Simulation summary

| formula | system | method | remark | effective CN of Be | mean interatomic distance from Be to its bonded neighbors [Å] | effective CN of Zr | mean interatomic distance from Zr to its bonded neighbors [Å] | effective CN of O | mean interatomic distance from O to its bonded neighbors [Å] |
|---|---|---|---|---|---|---|---|---|---|
| P42/nmc tetragonal ZrO2, Be on 3.12% of cation sites, compensating O vacancies on 1.56% of O sites | polar-phase (111) in-plane lattice, ε∥ = +2%, this phase in its lowest-energy epitaxial orientation, single quasirandom Zr31BeO63 supercell | r2SCAN+rVV10 | the tetragonal cell is distorted, and is tetragonal only on average | 3.8 | 1.660 | 6.4 | 2.145 | 3.2 | 2.120 |